Calculated properties

formula & space group & method & result \\
\hline
triclinic C$_{10}$H$_{18}$Cl$_4$CoN$_2$O$_2$ & P$\bar{1}$, no. 2 & r2SCAN+rVV10 & average N Bader charge -1.11 e; average H Bader charge 0.25 e; average Co Bader charge 1.16 e; average C Bader charge 0.18 e; average O Bader charge -1.21 e; average Cl Bader charge -0.69 e \\
trigonal ordered Rb$_{1.5}$Li$_{0.5}$MnBr$_4$ & P$\bar{3}$m1, no. 164 & r2SCAN+U+rVV10 & conduction-band effective mass 0.57 m_e \\
tetragonal TiIrPtAl & I$\bar{4}$m2, no. 119 & r2SCAN & absolute value of eQV_zz/h at the aluminum nucleus 2.20 MHz; max. NQR freq. (Al) 0.660 MHz \\
rhombohedral CdReF$_6$ & R$\bar{3}$, no. 148 & r2SCAN & cell volume per atom 15 Å^3/atom \\
triclinic KYP$_2$S$_6$ & P$\bar{1}$, no. 2 & HSE06 & calculated bandgap 3.5 eV \\
hexagonal NaCaI$_3$ & P$\bar{6}$c2, no. 188 & r2SCAN+rVV10 & electric field gradient V$_{zz}$ at Na -0.07 ×10²¹ V/m²; (V$_{xx}$ − V$_{yy}$)/V$_{zz}$ at the Na site 0.00; absolute value of eQV_zz/h at the sodium nucleus 0.177 MHz; max. NQR freq. (Na) 0.088 MHz; electric field gradient V$_{zz}$ at Ca -0.53 ×10²¹ V/m²; (V$_{xx}$ − V$_{yy}$)/V$_{zz}$ at the Ca site 0.00 \\
orthorhombic Sr$_3$Pd$_2$Sb$_3$ & Cmcm, no. 63 & r2SCAN+rVV10 & interband imaginary permittivity ε″ at 0.5 eV 13; interband imaginary permittivity ε″ at 0.75 eV 12; interband imaginary permittivity ε″ at 1 eV 9.1; interband imaginary permittivity ε″ at 1.25 eV 7.7; interband imaginary permittivity ε″ at 1.5 eV 12; interband imaginary permittivity ε″ at 2 eV 13 \\
triclinic Co$_{15}$O$_{28}$ & P$\bar{1}$, no. 2 & r2SCAN+U & total magnetic moment per atom 0.0 μ_B/atom \\